interstitial C near the SiO$_{2}$/4H-SiC interfaces on both polar faces (model 3) (0.9 Å into the amorphous SiO2 from interface 1, the Si face, (0001), of 4H-SiC against SiO2, bonded to 1 C + 1 H at charge +2, bonded to 1 C + 1 H + 1 Si at charge -2) was studied in TASK (remark: one site in one model; the defect moves or rebonds away from this site; the same calculation in HSE06 missed its lab check), where its effective correlation energy U (charge +1) equals 0.31 eV, its effective correlation energy U (charge 0) equals 3.17 eV and its effective correlation energy U (charge -1) equals -0.02 eV.